We ran r²SCAN on the (10-10) surface of ZrMoN2 (P31m) (10.6 Å film) and found that its calculated band gap is 0.0 eV.
We ran HSE06 on ordered Hf0.75Zr0.25O2 (P-42m, #111) and found that its lattice constant a is 5.062 Å and its lattice constant c is 5.189 Å.
When Ti3TaSi4 (Cmc21, #36) is calculated with v2-sregTM, the density of states within about 0.4 eV of the Fermi level is 0.465 states/eV per atom.
We ran r²SCAN+D3(BJ)-ATM on a neutral Ge vacancy (VGe) (site 3 of 9) in ordered Sn0.4375Ge0.5625 (Cm, #8) (simulation box of 48 atoms) and found that its calculated gap between filled and empty levels is 0.000 eV.